Simulation summary

* substitutional Ta on the Ni site in amorphous Ni60Nb40, mean over sites: RPBE on r2SCAN geometries (remark: not checked against measurements; a learned potential made the glass; only 2 sites gave a value) substitution energy (against bulk Ta and bulk Ni) 0.98 eV
* Ir_Si defect 4.2 Å beneath the Si-terminated MnP-type RhSi(011) surface, axes b < a < c: BEEF-vdW on rescaled rev-vdW-DF2 geometries (remark: the same calculation in rev-vdW-DF2 missed its lab check on pure metals) substitution energy (Ir taken from solid Ir, Si returned to solid Si) 3.55 eV
* Zr in place of one Pt atom 2.3 Å below the Pt(111) surface: r2SCAN+rVV10 on rescaled rev-vdW-DF2 geometries (remark: the same calculation in rev-vdW-DF2 missed its lab check on pure metals) substitution energy (Zr taken from solid Zr, Pt returned to solid Pt) -5.16 eV, segregation energy (from the like site 4.6 Å deep, negative if this site is favored) -0.50 eV
* Sn_Si defect 2.1 Å beneath the Sc-terminated (010) surface of ScSi, axes c < a < b: RPBE on rescaled rev-vdW-DF2 geometries (remark: the same calculation in rev-vdW-DF2 missed its lab check on pure metals) substitution energy (Sn taken from solid α-Sn, Si returned to solid Si) 1.01 eV
* Pd(100) with one Pd atom 3.9 Å below the surface replaced by H, H sits at the side of the vacancy, whose formation is included: BEEF-vdW on rescaled rev-vdW-DF2 geometries (remark: the same calculation in rev-vdW-DF2 missed its lab check on pure metals) substitution energy (H taken from gaseous ½ H2, Pd returned to solid Pd) 1.03 eV
* substitutional Y on the Ti site in amorphous Ru50Ti50, mean over sites: r2SCAN (remark: not checked against measurements; a learned potential made the glass; only 1 site gave a value) substitution energy (against bulk Y and bulk Ti) 1.63 eV
* Zr in place of one Ti atom 2.2 Å below the Ti(0001) surface: RPBE on rescaled rev-vdW-DF2 geometries (remark: the same calculation in rev-vdW-DF2 missed its lab check on pure metals; magnetic, but relaxed without spin) substitution energy (Zr taken from solid Zr, Ti returned to solid Ti) 0.25 eV, segregation energy (from the like site 4.5 Å deep, negative if this site is favored) 0.07 eV
* Nb_Pt defect 1.0 Å beneath the Si-terminated (011) surface of PtSi, axes b < a < c: r2SCAN+rVV10 on rescaled rev-vdW-DF2 geometries (remark: the same calculation in rev-vdW-DF2 missed its lab check on pure metals) substitution energy (Nb taken from solid Nb, Pt returned to solid Pt) 1.15 eV, segregation energy (from the like site 4.0 Å deep, negative if this site is favored) 0.30 eV
* substitutional Li on the Ru site in amorphous Ru70Ta30, mean over sites: PBEsol on r2SCAN geometries (remark: not checked against measurements; a learned potential made the glass) substitution energy (against bulk Li and bulk Ru) 0.56 eV
* substitutional Si on the Mo site in amorphous Mo2C, mean over sites: PBEsol on r2SCAN geometries (remark: not checked against measurements; a learned potential made the glass) substitution energy (against bulk Si and bulk Mo) -0.06 eV
* Zr in place of one Rh atom 3.7 Å below the Rh(100) surface: r2SCAN+rVV10 on rescaled rev-vdW-DF2 geometries (remark: the same calculation in rev-vdW-DF2 missed its lab check on pure metals) substitution energy (Zr taken from solid Zr, Rh returned to solid Rh) -2.09 eV
* Ru(0001) with one top-layer Ru atom replaced by Nb: r2SCAN+rVV10 on rescaled rev-vdW-DF2 geometries (remark: the same calculation in rev-vdW-DF2 missed its lab check on pure metals) substitution energy (Nb taken from solid Nb, Ru returned to solid Ru) -1.04 eV, segregation energy (from the like site 4.2 Å deep, negative if this site is favored) -0.50 eV